DFT results

Crystal; Symmetry; System; Theory; Result
Fe4 Ga2 Ni1; R3̄m; Ni_Fe⁰ (next to 7 Fe, 4 Ga and 3 Ni), 28-atom cell, from the pure elements; PBEsol; formation energy 0.0 eV
(110)-oriented Cr1 H6 Rb3 surface; Fm3̄m; 12.3 Å film; HSE06; "extent of the slab's atomic coordinates along the surface normal 11.38 Å; shortest interatomic distance d_min 1.725 Å"
Na2AcYS4; P2/m; -; HSE06; "calculated largest gap near EF 3.415 eV; calculated gap between the highest occupied and lowest unoccupied levels 3.415 eV"
Ag1 In3 Sb2 Te2; P4̄m2; -; HSE06; "calculated largest gap near EF 0.403 eV; calculated gap between the highest occupied and lowest unoccupied levels 0.403 eV"